Simulation summary

NbV8 [I4/mmm]
functional: r2SCAN
D(E) averaged from about 0.2 eV below to about 0.2 eV above EF: 1.552 states/eV per atom